Task: estimate the r²SCAN result for SrCF in C2/m (-3% biaxial strain in the (001) plane).
Answer: calculated bandgap 4.07 eV